Calculated properties

1. LiC6 in P6/mmm, (10-10) surface, 11.2 Å film: MACE-MPA-0 (machine-learned potential) surface energy γ 3.66 J/m²
2. Ca2PI in R-3m, (11-20) surface, 17.2 Å film: DFT-LDA (remark: doubtful: it includes the strain energy of another functional's geometry) surface energy γ 0.82 J/m²
3. GeSiO4 in P21/c, (010) surface, 6.5 Å film: HSE06@PBE EA 4.99 eV
4. In4AsN3 in P-43m, cubic, neutral As-on-In antisite, calculated in a cell of 32 atoms: GGA-PBE mean outward displacement of first-shell atoms from the defect site -0.290 Å, largest displacement of a host atom 0.340 Å
5. BaSr4Ta2Nb2O15 in P3m1: r²SCAN (remark: doubtful: the cell and its end members may not have kept one structure) ΔH_mix relative to Ba5Ta2Nb2O15 (P-3m1) and Sr5Ta2Nb2O15 (P-3m1) -1.774 meV atom⁻¹
6. InAl4P3As2 in Imm2, orthorhombic: GGA-PBEsol (remark: doubtful) ε(0) 11.7
7. Ag2CuSn in Pmn21, orthorhombic, (100) facet, d_slab = 6.9 Å: GGA-PBE work function φ 4.32 eV
8. cassiterite (tin(IV) oxide), (110) facet, d_slab = 6.7 Å: DFT-LDA calculated minimum direct band gap 1.084 eV; vs lab value: bulk SnO2 (rutile, P42/mnm): band gap 3.5 eV
9. MgCdSSe in P3m1, trigonal, (11-20) facet, d_slab = 10.4 Å: MS2 calculated bandgap 2.36 eV
10. ordered Sb2Se0.5Te2.5, neutral Te monovacancy (site 2 of 3) in a sheet, 20-atom supercell, elemental reference states: PBE+SOC (remark: doubtful: it includes the strain energy of another functional's geometry) formation enthalpy 1.12 eV
11. Ga2Al3As4Sb in R3m, rhombohedral, (11-20) facet, d_slab = 8.1 Å: GGA-PBEsol IP 5.07 eV
12. ordered Sn0.25Si0.75 in P3m1, trigonal, neutral Sn monovacancy, calculated in a cell of 36 atoms: GGA-PBE (remark: doubtful: the moment doesn't fit the electron count, so bands are partly filled on this k-mesh) calculated ε(lowest unoccupied) − ε(highest occupied) 0.000 eV